Calculated properties

[optB88-vdW//rev-vdW-DF2] atomic O on C₂H₅-precovered Ru(101̄5) (5.9 C₂H₅/nm²), in-plane cell area 1.35 nm² (remark: the same calculation in rev-vdW-DF2 missed its lab check on clean surfaces; the layer rearranges into a lower form than its reference; the search may have missed a lower arrangement of the layer): formation energy (against H2O(g) and H2(g)) = -0.42 eV, change in adsorption energy from the clean surface (positive if weaker) = 0.41 eV
[optB88-vdW//rev-vdW-DF2] CCO adsorbed on O-precovered Mo(110) with 10.7 O atoms per nm², in-plane cell area 1.12 nm² (remark: the same calculation in rev-vdW-DF2 missed its lab check on clean surfaces; the layer has a lower arrangement that the search missed): formation energy (against CH4(g), H2O(g) and H2(g)) = 2.16 eV, change in adsorption energy from the clean surface (positive if weaker) = 0.21 eV
[HISS] F interstitial in low-density amorphous InGaZnO₄ (5.24 g/cm³), fluoride site at q = -1, F–In bond lengths 2.27, 2.29 and 2.32 Å, E_F at the CBM, referenced to ½F₂ (remark: a learned potential made the glass; not checked against measurements; one site in one model): formation energy (charge -1) = -3.78 eV
[rev-vdW-DF2] adsorbed SiH on Si-terminated TaSi₂(101̄2) (remark: this method missed its lab check): formation energy (against SiH4(g) and H2(g)) = -0.72 eV